{"compound": "Mg and Nb co-doped wurtzite GaN (33.3% and 16.7% of cation sites, respectively)", "system": "0 GPa, Ga24Mg16Nb8N48 quasirandom supercell, single configuration, one polar domain", "method": "DFT-HSE06", "remark": "not checked against measurements", "elastic modulus C11 [GPa]": 260, "elastic modulus C12 [GPa]": 116, "elastic modulus C13 [GPa]": 96, "elastic modulus C33 [GPa]": 202, "elastic modulus C44 [GPa]": 75}